Calculated properties

| Crystal | Space group | System | Functional | Remark | Result |
|---|---|---|---|---|---|
| Ge₂SbGaS₅ | P3m1, No. 156 | - | PBEsol | doubtful: the gap is so narrow that the bands may be inverted | average electron effective mass 0.26 m₀ |
| GaBP₂ | P3m1, No. 156 | -2% strain applied along the [0001] axis | HSE06@PBE | - | calculated band gap E_g 1.17 eV |
| MgSnS2 | - | sheet, +2% uniaxial strain along a shortest lattice vector | r²SCAN | doubtful | electron affinity 4.47 eV |
| Ta3Ge2Si | P-3m1 | - | PET-OMAD-S (machine-learned potential) | - | formation energy from the elements -0.05 eV per atom |